Simulation summary

| Compound | Space group | System | Functional | Remark | Result |
|---|---|---|---|---|---|
| divanadium nitride (V2N) | P-31m, trigonal | Fe diffusing interstitially | DFT-r2SCAN | - | Q_Bader(Fe), lowest-energy state -1.18 e; Fe magnetic moment in the lowest-energy configuration 0 μB; ground-state relaxation volume 12.9 Å^3; shortest Fe-V distance in the lowest-energy state 2.02 Å |
| one Fe atom dissolved in the fluorosilicate dielectric (SiOF) with 7% F | - | q = +1, average of the lowest-energy sites of the cells | DFT-r2SCAN | the glass is a bond-switching model | Q_B(Fe) 0.84 e; total magnetic moment 3 μB |
| molybdenum monocarbide (MoC) | P-6m2, hexagonal | vacancy-assisted Fe migration, substitutional on the C site, paired with V_C | DFT-r2SCAN | - | net Bader charge of the Fe atom in the transition state -0.42 e; magnetic moment of Fe at the transition state 0.99 μB; saddle-point relaxation volume 9.7 Å^3; shortest Fe-C interatomic distance at the saddle point 2.09 Å; shortest Fe-Mo interatomic distance at the saddle point 2.22 Å |
| hafnium carbide (HfC) | Fm-3m, cubic | vacancy-assisted Fe migration, substitutional on the C site, paired with V_C | DFT-r2SCAN | - | net Bader charge of the Fe atom in the transition state -0.64 e; magnetic moment of Fe at the transition state 2.03 μB; saddle-point relaxation volume 17.3 Å^3; shortest Fe-C interatomic distance at the saddle point 1.87 Å; shortest Fe-Hf interatomic distance at the saddle point 2.43 Å |